Q: What does PBE0-D3(BJ)/SMD//B3LYP-D4 give for the aqueous cleavage of the Si-O bond of Si(OH)3-OSiH3 (a cluster model of SiO2) by HF2⁻ (6 further explicit waters, etchant at 1 mol/L, associative path) (remark: this method missed its lab check)?
A: The Gibbs free energy barrier at 25 °C (largest rise from the reactants or any preceding minimum) is 54.6 kJ/mol and the log10 of the pseudo-first-order Eyring rate constant per bond in s⁻¹ at 25 °C and 1 mol/L etchant is 3.2.

Task: estimate the PBE0-D3(BJ)/SMD//B3LYP-D4 result for the aqueous oxidation of the Si-Si bond of Si(OH)3-Si(SiH3)2GeH3 (a cluster model of SiGe) by HO2⁻ (3 further explicit waters, etchant at 1 mol/L, multistep oxidation) (remark: this method missed its lab check).
Answer: Gibbs free energy barrier at 25 °C (largest rise from the reactants or any preceding minimum) 45.5 kJ/mol and log10 of the pseudo-first-order Eyring rate constant per bond in s⁻¹ at 25 °C and 1 mol/L etchant 4.8